Computed values

We ran PBEsol on r2SCAN+rVV10 geometries on a ferroelectric o-phase (Pca21) ZrO2 (001) layer between two grounded Ti-terminated TiN (111) contacts (8 cation planes thick, rock-salt TiN strained to fit the film, abrupt single-domain model, polarization counted from cubic fluorite, with 1/2 O added for each outermost cation at its top interface, at the bottom electrode) (remark: the same calculation in r2SCAN+rVV10 missed its lab check; a band edge is near the Fermi level in r2SCAN+rVV10, so carriers may spill into the film; electrons in the film probably pin an interface's barrier; includes any change in the interface's bonding) and found that its change in the interfacial barrier E_C − E_F on ferroelectric switching (P away from minus toward the electrode) is 0.53 eV.